{"compound": "(-111) facet of monoclinic HfO2 bearing 2.3 terminal and 2.3 bridging hydroxyl (OH) groups per square nanometer", "system": "reaction O-H* + HfCl4 → O-HfCl3* + HCl at a full inhibitor layer of (dimethylamino)trimethylsilane (bound by SiMe3(NMe2) + H* → SiC3H9* + C2H7N; 3.1 per nm²), less one molecule per cell,, 1.31 nm² periodic slab, gas held at 10 Pa", "method": "transition-state theory on optB88-vdW//r2SCAN+rVV10", "remark": "not checked against measurements; from a constrained structure, not a true saddle; the reference layer relaxed to a lower form; with estimated vibrations", "Arrhenius activation energy of the surface reaction starting from the adsorbed state at 250 °C [eV]": 1.34, "decadic logarithm of the rate coefficient in s⁻¹ for reaction out of the adsorbed state at 250 °C": 0.8, "log10 of the reactive sticking coefficient at 250 °C": 0.0}
{"compound": "bare TiN(100)", "system": "bis(acetylacetonato)dioxomolybdenum adsorbed on a full inhibitor layer of aniline (bound by aniline → C6H6N* + ½ H2; 4.5 per nm²), less one molecule per cell,, 1.78 nm² cell", "method": "r2SCAN+rVV10", "remark": "it binds more strongly between the inhibitors; its electronic state is in doubt", "shortest distance from the molecule's Mo to an inhibitor's H [angstrom]": 3.13, "height of the precursor Mo atom above the topmost heavy atom of the undisturbed layer [angstrom]": 1.6, "adsorbate net charge from Bader analysis [e]": -0.03}
{"compound": "a-SiO2 with a surface OH coverage of 4.1 per nm²", "system": "dicarbonyl(methylcyclopentadienyl)(nitrosyl)molybdenum adsorbed on a full inhibitor layer of bis(dimethylamino)dimethylsilane (bound by SiMe2(NMe2)2 + H* → SiC4H12N* + C2H7N; 2.1 per nm²), less one molecule per cell,, A = 1.45 nm² per cell", "method": "transition-state theory on rev-vdW-DF2//r2SCAN+rVV10", "remark": "not checked against measurements; one patch of a glass that a learned potential made; the reference layer relaxed to a lower form; the slab has a lower form; with estimated vibrations", "kB T² d ln k_des/dT for molecular desorption at 250 °C [eV]": 0.54, "log10 of the rate coefficient for molecular desorption in s⁻¹ at 150 °C": 11.4, "log10 of the rate coefficient for molecular desorption in s⁻¹ at 250 °C": 12.7}
{"compound": "bare W(110)", "system": "tetrakis(dimethylamido)hafnium adsorbed on a full inhibitor layer of dichlorodimethylsilane (bound by SiMe2Cl2 → SiC2H6* + 2 Cl*; 2.0 per nm²), 1.48 nm² cell, gas at 10 Pa", "method": "transition-state theory on optB88-vdW//r2SCAN+rVV10", "remark": "not checked against measurements; the inhibitors move aside, over an unknown barrier; with estimated vibrations", "log10 θeq of the intact molecule at 250 °C, neglecting reactions": -7.3}
{"compound": "bare (0001) face of ruthenium", "system": "reaction HfCl4 → HfCl3* + Cl* at a full inhibitor layer of 1,2-ethanedithiol (bound by ethanedithiol → C2H5S2* + ½ H2; 3.2 per nm²), less one molecule per cell,, A = 1.57 nm² per cell", "method": "r2SCAN+rVV10", "remark": "not checked against measurements", "ΔE, separated reactants → adsorbed products [eV]": -3.06}
{"compound": "bare (111) face of copper", "system": "reaction Ru(tmm)(CO)3 → Ru(tmm)(CO)2* + CO* (Ru(tmm)(CO)3 = tricarbonyl(trimethylenemethane)ruthenium) at a full inhibitor layer of isopropanol (bound by iPrOH → C3H7O* + ½ H2; 3.4 per nm²), 1.48 nm² periodic slab, gas held at 10 Pa", "method": "transition-state theory on optB88-vdW//r2SCAN+rVV10", "remark": "not checked against measurements; from a constrained structure, not a true saddle; the inhibitors move aside, over an unknown barrier; the top may be a constrained point on the way into the layer; with estimated vibrations", "decadic logarithm of the rate coefficient in s⁻¹ for reaction out of the adsorbed state at 250 °C": -3.5, "log10 of the rate constant of the reverse reaction in s⁻¹ at 250 °C": 8.8, "log10 of the forward turnover frequency in s⁻¹ at 250 °C, neglecting the reverse reaction": -11.5}